DFT results

- Ba2SnAs2 (P4/mbm): r²SCAN+rVV10 Ba-5d N(E<sub>F</sub>) per eV per Ba atom 0.53, Sn-5s N(E<sub>F</sub>) per eV per Sn atom 0.040, Sn-5p N(E<sub>F</sub>) per eV per Sn atom 0.62, As-4s N(E<sub>F</sub>) per eV per As atom 0.043, As-4p N(E<sub>F</sub>) per eV per As atom 0.25
- rhombohedral CaPdZnAl (R3m): r²SCAN Pd 4d electron count per atom (filled states) 9.5, centre of gravity of the occupied Pd 4d states with respect to the Fermi energy -3.57 eV, Zn 3d electron count per atom (filled states) 10, centre of gravity of the occupied Zn 3d states with respect to the Fermi energy -7.59 eV, Al 3p electron count per atom (filled states) 3.0, centre of gravity of the occupied Al 3p states with respect to the Fermi energy -2.56 eV
- orthorhombic Ca<sub>2</sub>NiIrSn<sub>4</sub> (Amm2): r²SCAN Fermi-level density of states 0.37 per eV per atom
- C5H2F4N2 (P21/c): r²SCAN+rVV10 m<sub>h</sub>* (∥ b) 12 mₑ, m*<sub>h</sub>,∥c 14 mₑ
- orthorhombic V<sub>2</sub>NiGa (Immm): r²SCAN modulus of rigidity 71.0 GPa, Young modulus 184 GPa, negative ratio of transverse to axial strain 0.30, mass density 7.46 g/cm3, B 153 GPa, universal elastic anisotropy index 2.7
- orthorhombic Mg<sub>5</sub>Pd<sub>6</sub>Cu (Immm): r²SCAN formation energy per atom -0.63 eV per atom
- triclinic Tl<sub>3</sub>Co<sub>2</sub>Br<sub>8</sub> (P-1): r²SCAN+U+rVV10 average Bader charge of Tl 0.76 e, average Bader charge of Co 1.08 e, average Bader charge of Br -0.56 e
- monoclinic TiNbIn (C2/m): r²SCAN V/N 18.9 Å³/atom
- tetragonal Ca<sub>2</sub>Rh<sub>4</sub>ZnSn<sub>3</sub> (P-4m2): r²SCAN stiffness coefficient c<sub>11</sub> 135 GPa, stiffness coefficient c<sub>12</sub> 75.1 GPa, stiffness coefficient c<sub>13</sub> 101 GPa, stiffness coefficient c<sub>33</sub> 143 GPa, stiffness coefficient c<sub>44</sub> 24.0 GPa, stiffness coefficient c<sub>66</sub> 34.1 GPa
- tetragonal RbAgCdTe<sub>2</sub> (I-4m2): r²SCAN+rVV10 shifted to the HSE06 gap refractive index in the long-wavelength limit 2.60, electronic part of the relative permittivity (ε<sub>el</sub>) 6.76, index of refraction n for 589 nm light 2.94, zero-frequency electronic birefringence Δn(0) 0.082, birefringence (λ = 589 nm) 0.175, direct absorption edge (α = 1 μm⁻¹) 1.89 eV
- orthorhombic WPdPt (Imm2): r²SCAN formation energy per atom -0.22 eV per atom
- hexagonal ScSnH (P-6m2): r²SCAN N(E<sub>F</sub>) with SOC 0.22 per eV per atom
- Sr2Au4ZnSn3 (P-4m2): r²SCAN average volume of strontium atoms by Bader partitioning 20.1 Å³, average volume of gold atoms by Bader partitioning 28.1 Å³, average volume of zinc atoms by Bader partitioning 17.2 Å³, average volume of tin atoms by Bader partitioning 23.8 Å³
- monoclinic Ca<sub>2</sub>ZrVO<sub>6</sub> (P2<sub>1</sub>/c): r²SCAN+U energy separation between the spin-up and spin-down valence band maxima 1.64 eV, energy of the other spin channel's band edge above the conduction band minimum 0.68 eV
- hexagonal GaNbS<sub>2</sub> (P-6m2): r²SCAN ρλ figure of merit along the worst transport axis 32.1 ×10⁻¹⁶ Ω m²
- monoclinic Hf<sub>2</sub>ZrS<sub>6</sub> (C2/m): r²SCAN+rVV10 hole effective mass along a direction 19° from [10−1] 0.42 mₑ, m<sub>h</sub>* (∥ b) 1.9 mₑ, hole effective mass along a direction 22° from [101] 1.9 mₑ
- cubic V<sub>6</sub>IrGe (Pm-3): r²SCAN modulus of rigidity 108 GPa, Young modulus 280 GPa, negative ratio of transverse to axial strain 0.29, mass density 8.85 g/cm3, B 224 GPa, universal elastic anisotropy index 0.13
- orthorhombic Fe<sub>5</sub>Pt<sub>6</sub>Ga (Immm): r²SCAN magnitude of the Fe spin magnetic moment with spin-orbit coupling 3.30 μ_B, magnitude of the Pt spin magnetic moment with spin-orbit coupling 0.36 μ_B, total spin mag. moment incl. SO coupling 18.02 μB per formula unit
- hexagonal Sr<sub>3</sub>PdGa<sub>3</sub>Ge<sub>2</sub> (P-62m): r²SCAN lightness (L*) 80, color coordinate a* -2, colour coordinate b* 8, C* 8
- cubic IrPS (P2<sub>1</sub>3): r²SCAN shifted to the HSE06 gap direct absorption edge (α = 10 μm⁻¹) 3.32 eV, linear absorption coefficient (direct transitions, 589 nm) 0.00 per μm, theoretical maximum power conversion efficiency of a 0.5 μm thick solar cell from direct absorption 2.3 %
- rhombohedral Fe<sub>3</sub>CuSb<sub>12</sub> (R-3): r²SCAN Fe 3d electron count per atom (filled states) 7.1, centre of gravity of the occupied Fe 3d states with respect to the Fermi energy -1.48 eV, Cu 3d electron count per atom (filled states) 9.6, centre of gravity of the occupied Cu 3d states with respect to the Fermi energy -3.87 eV, Sb 5s electron count per atom (filled states) 1.7, centre of gravity of the occupied Sb 5s states with respect to the Fermi energy -9.21 eV
- rhombohedral Y<sub>2</sub>H<sub>4</sub>S (R-3m): r²SCAN calculated energy band gap 1.50 eV
- tetragonal LaAg<sub>2</sub>BiO<sub>2</sub>S<sub>2</sub> (P4mm): HSE06 calculated energy band gap 1.55 eV
- rhombohedral CuIn<sub>2</sub>SbO<sub>6</sub> (R3): HSE06 calculated energy band gap 0.54 eV
- Au14SnGe (Amm2): r²SCAN average Bader charge of Au -0.08 e, average Bader charge of Sn 0.80 e, average Bader charge of Ge 0.34 e
- tetragonal Cs<sub>4</sub>AuBrF<sub>2</sub> (I4/mmm): r²SCAN+rVV10 m<sub>h</sub> (∥ ab) 0.65 mₑ, m*<sub>h</sub>,∥c 0.54 mₑ
- La5Ni2Al (I4/mcm): r²SCAN total magnetic moment per atom 0.04 μB/atom
- tetragonal ordered Cd<sub>0.5</sub>Zn<sub>0.5</sub>SiAs<sub>2</sub> (I-4): r²SCAN CBM effective mass 0.11 mₑ
- cubic SrCa<sub>12</sub>Zn<sub>6</sub> (Im-3): r²SCAN EFG asymmetry (Zn) 0.60, Zn quadrupolar coupling magnitude 3.32 MHz, highest Zn NQR frequency 0.937 MHz
- orthorhombic Y<sub>2</sub>NiC<sub>4</sub> (Ibam): r²SCAN interband contribution to ε<sub>2</sub> at 3 eV 9.2, interband contribution to ε<sub>2</sub> at 5 eV 4.6
- monoclinic Cs<sub>3</sub>Nb<sub>2</sub>AsSe<sub>11</sub> (Cc): r²SCAN + SOC SOC-induced valence-band spin splitting 0.00 meV, spin-splitting energy ΔE (CB) 2 meV
- monoclinic ordered Ca<sub>3</sub>Sb<sub>1.5</sub>As<sub>0.5</sub> (P2<sub>1</sub>/c): r²SCAN+rVV10 electron effective mass for density of states calculations 0.92 mₑ, N<sub>c</sub> at 300 K 2.2e+19 per cm³, energy separation to the next conduction band 0.16 eV, hole effective mass 0.98 mₑ, effective hole mass for density of states calculations 1.1 mₑ, effective density of states in the valence band at 300 K 2.7e+19 per cm³